In-Zn-O in the amorphous phase (In:Zn at. ratio 1:3), O atom (bonded to 1 In and 2 Zn; to 1 In and 3 Zn without the defect; 3.51 Å from the defect) at an O vacancy (charge 0; the missing O was bonded to 4 Zn; nearest metals Zn at 1.2 Å, Zn at 1.5 Å, Zn at 2.6 Å, Zn at 3.0 Å and Zn at 3.0 Å) by LAK on r²SCAN geometries (remark: such values missed their lab check; a learned potential made the glass; it may ionize in a larger cell; includes a lasting rearrangement of the glass; the sign means little, as η is near 1) → C_Q(¹⁷O) 3.49 MHz
quartz-type germanium dioxide, germanium vacancy paired with hydrogen in an interstitial position, charge -1, C1 symmetry, local vibrational mode: the 2nd highest of 5, a bend or wag of H across its bond to O by r2SCAN meta-GGA → harmonic vibrational frequency 1236 cm⁻¹, harmonic vibrational frequency (72-site supercell, single k-point) 1243 cm⁻¹, harmonic wavenumber after ¹⁶O → ¹⁸O isotopic substitution of one oxygen atom 1.02 Å from the defect's hydrogen 1232 cm⁻¹
Ru(0001) + 1/4 ML O (hcp hollows, 2×2), band of the umbrella of CH3 bonded to Pt (the lower in wavenumber of 2 such; 2 modes per cell) at the reacting site after the step Pt(MeCp)Me3 → C9H15Pt* + H* (Pt(MeCp)Me3 dissociates at a C-H bond of the ring's methyl), in-plane cell area of 1.0 nm² by r²SCAN+rVV10 (remark: not checked against measurements; the product may have lower forms) → IR intensity per cell with the field normal to the surface 3.8 km/mol
amorphous InGaZnO4 cooled from the melt at 3 K/ps, O atom (neighbours Zn at 1.96 Å (which has 5 O), Zn at 2.01 Å (4 O), Zn at 2.09 Å (4 O), In at 2.13 Å (5 O)), no defects, quench #7, broadening = 1 eV, energy calibrated to expt. ZnO peak by r²SCAN with half a core hole (remark: not checked against measurements; a learned potential made the glass) → O K-edge σ_abs at peak 1 of 4 1.33 Mb, O K-edge XAS peak cross-section (peak 2 of 4) 1.06 Mb, O K-edge XAS peak height (absolute cross section, 3rd of 4 peaks) 0.75 Mb, O K-edge absorption cross section at the 4th of 4 peaks 0.43 Mb
ferroelectric Pca2_1 Hf0.5Zr0.5O2(001) film sandwiched between Mo(110) electrodes under short-circuit conditions, t = 8 cation planes, ordered alloy, bcc Mo lattice-matched to the film by strain, abrupt single-domain model, P counted from cubic fluorite and pointing bottom to top, interstitial O between planes 4 and 5 (cation planes, from the bottom), one per 79 Å² of interface, uncharged cell by PBEsol on r²SCAN+rVV10 geometries (remark: not checked against measurements) → formation energy of the inserted oxygen atom relative to O2 at 0 K, uncorrected 1.27 eV
first intermediate in the aqueous cleavage of the Si-O bond of Si-OH at a corner of the cube Si8O12, whose other corners bear H (a cluster model of SiO2) by H3PO4, 3 further explicit waters, etchant at 1 mol/L, associative path; at this point: adduct by B3LYP-D4/C-PCM → Si–O_LG distance (LG: leaving group) 1.676 Å
α-cristobalite SiO2(101) slab bearing 4.9 single silanols (≡Si-OH) per square nanometer of surface, band of the bend of OH bonded to Si (mixed with the Si-O stretch of OH bonded to Si; 3 modes per cell) at the reacting site after the step Al-O-H* + HfCl4 → Al-O-HfCl3* + HCl (earlier: AlMe3 monomer binds at O-H and loses Me as CH4, then H2O replaces the grafted group's Me with OH, releasing CH4 (twice)), in-plane cell area of 1.6 nm² by DFT (PBEsol) (remark: not checked against measurements; the product may have lower forms) → IR intensity per cell with the field normal to the surface 220 km/mol
V_O with 2 N substituting for 2 adjacent O, near the amorphous Al2O3/amorphous InGaZnO4 interface, at a depth of 2.4 Å in amorphous InGaZnO4 from interface 1 by TASK (remark: one site in one model; a metastable level in HSE06; the glass itself may hold the carrier; involves a charge at which two N have bonded as N2 or its anion; a nearby site is lower; a lower state of another sort isn't counted; the defect moves or rebonds away from this site; includes a wider rearrangement of the stack; the same calculation in HSE06 missed its lab check) → E(+2/+1) − E_V, with E_V of amorphous InGaZnO4 2.05 eV
initially clean α-MoO3(010) slab in which 3.1 oxygen atoms per nm² have each been exchanged for 2 F, reaction O(surface) + 2 HF(g) → 2 F(surface) + H2O(g), surface area of 1.29 nm² per cell by RPA@PBEsol//r²SCAN+rVV10 (remark: not checked against measurements; the slab may be too thin) → mean energy of reaction for building up this coverage from zero -0.02 eV
O-deficient site (V_O) with added H close to the a-HfO2/a-SiO2 interface, at a depth of 0.8 Å in amorphous SiO2 from interface 1 by HSE06 hybrid DFT (remark: one site in one model) → net spin polarization N↑ − N↓ in charge state -1 0.00 Bohr magnetons, distance from the H atom to its nearest bonded neighbor, Si, in the -1 charge state 1.456 Å, IAO charge of the H atom, charge state -1 -0.15 e
amorphous indium gallium zinc oxide with an atomic ratio of In:Ga:Zn = 3:2:1, O atom (neighbours In at 2.11 Å (which has 5 O), In at 2.15 Å (6 O), In at 2.22 Å (6 O), In at 2.40 Å (6 O)), no defects, quench #7, broadening = 1 eV, energy calibrated to expt. ZnO peak by r²SCAN with a full core hole (remark: such values missed their lab check; a learned potential made the glass) → oxygen K-edge photoabsorption onset (defined by σ reaching 0.25 Mb) 531.39 eV, O K-edge XAS intensity-weighted average energy (IWAE, 528–548 eV) 538.32 eV, O K-edge XAS peak position (1st of 3 peaks) 533.5 eV, absorption peak position E_peak at the O K edge (peak 2 of 3) 537.4 eV, O K-edge XANES peak position (peak 3 of 3) 543.5 eV
amorphous indium gallium zinc oxide with an atomic ratio of In:Ga:Zn = 10:1:1, defects: none by HSE06 ΔSCF on r²SCAN geometries (remark: such values missed their lab check; a learned potential made the glass) → Δ⟨BE(O 1s) − BE(In 3d)⟩ vs crystalline In2O3, max over 7 quenched samples -0.03 eV, sample-to-sample variation (1σ) of the shift in the average O 1s minus In 3d binding-energy separation for 7 quenched samples 0.06 eV, Δ⟨BE(O 1s) − BE(Zn 2p)⟩ vs crystalline ZnO, mean of 7 quenched samples -0.48 eV, minimum over 7 quenched samples of the change in the average O 1s minus Zn 2p binding-energy separation relative to crystalline ZnO -0.65 eV, Δ⟨BE(O 1s) − BE(Zn 2p)⟩ vs crystalline ZnO, max over 7 quenched samples -0.29 eV, sample-to-sample variation (1σ) of the shift in the average O 1s minus Zn 2p binding-energy separation for 7 quenched samples 0.12 eV